Simulation summary

Q: What does r2SCAN meta-GGA give for HfOsIrGa (F-43m)?
A: The formation energy is -0.67 eV/atom.

Q: What does r2SCAN meta-GGA give for ordered Hf0.5Ti0.5Au3 (Pmm2)?
A: The formation energy is -0.43 eV/atom.

Task: estimate the r2SCAN+rVV10 result for Ta2Te2Se (C2/m).
Answer: formation energy -0.54 eV/atom

Q: What does r2SCAN+U+rVV10 give for Mo2Br8Cl (C2/m)?
A: The formation energy is -0.53 eV/atom.

Task: estimate the r2SCAN+rVV10 result for C15H12N2O2 (P21).
Answer: formation energy -0.10 eV/atom

Q: What does r2SCAN meta-GGA give for NbRh (Pmma)?
A: The formation energy is -0.45 eV/atom.

Task: estimate the r2SCAN meta-GGA result for FeSn2 (Fm-3m).
Answer: formation energy 0.21 eV/atom

Task: estimate the r2SCAN+rVV10 result for Y3TeI7 (P3m1).
Answer: formation energy -1.61 eV/atom

Task: estimate the r2SCAN meta-GGA result for Ca5MgAu6 (Immm).
Answer: formation energy -0.77 eV/atom

Q: What does r2SCAN meta-GGA give for Cs2Si(OH)6 (R-3)?
A: The formation energy is -1.60 eV/atom.

Task: estimate the r2SCAN+rVV10 result for Na3La2CeTe6 (C2/m).
Answer: formation energy -1.62 eV/atom

Q: What does r2SCAN+rVV10 give for Cs2RbAcBr6 (P21/c)?
A: The formation energy is -2.15 eV/atom.

Q: What does r2SCAN meta-GGA give for VPd2Cu2 (C2/m)?
A: The formation energy is -0.15 eV/atom.

Task: estimate the r2SCAN+rVV10 result for C6H7O3F (P1).
Answer: formation energy -0.37 eV/atom

Q: What does r2SCAN meta-GGA give for GaHf4S8 (R-3m)?
A: The formation energy is -1.61 eV/atom.

Task: estimate the r2SCAN+rVV10 result for Ba2IrZn (R3m).
Answer: formation energy -0.28 eV/atom

Q: What does r2SCAN+U give for Ca3CoO6 (C2)?
A: The formation energy is -2.17 eV/atom.

Q: What does r2SCAN+rVV10 give for Rb6BrCl5 (C2/m)?
A: The formation energy is -2.23 eV/atom.

Q: What does r2SCAN meta-GGA give for Sc8Au2C3N3 (P-3m1)?
A: The formation energy is -1.15 eV/atom.

Q: What does r2SCAN+rVV10 give for Np2Cl8F (P-1)?
A: The formation energy is -2.16 eV/atom.

Task: estimate the r2SCAN meta-GGA result for CsTi2(PO3F)2(PO4)F2 (P2/c).
Answer: formation energy -2.92 eV/atom

Task: estimate the r2SCAN meta-GGA result for AgBi2ScS5 (Cmc21).
Answer: formation energy -0.81 eV/atom

Q: What does r2SCAN+U give for MnVO(PO4) (P-1)?
A: The formation energy is -2.44 eV/atom.

Q: What does r2SCAN meta-GGA give for Ce3Nd5N8 (R-3m)?
A: The formation energy is -1.65 eV/atom.

Task: estimate the r2SCAN meta-GGA result for YAu2Zn3 (C2/m).
Answer: formation energy -0.48 eV/atom

Q: What does r2SCAN meta-GGA give for Ti2WZn (P4/mmm)?
A: The formation energy is -0.14 eV/atom.

Task: estimate the r2SCAN meta-GGA result for YCo2Al (Pmma).
Answer: formation energy -0.30 eV/atom

Q: What does r2SCAN meta-GGA give for Sc4Ni2In5 (P2/m)?
A: The formation energy is -0.54 eV/atom.

Q: What does r2SCAN meta-GGA give for Cr5Se6S2 (P-3m1)?
A: The formation energy is -0.81 eV/atom.

Task: estimate the r2SCAN+U result for KLiPu2Cl8 (P2/m).
Answer: formation energy -2.31 eV/atom

Task: estimate the r2SCAN meta-GGA result for TiNb (P21/m).
Answer: formation energy 0.04 eV/atom

Task: estimate the r2SCAN meta-GGA result for Mn2VSe4 (C2/m).
Answer: formation energy -0.88 eV/atom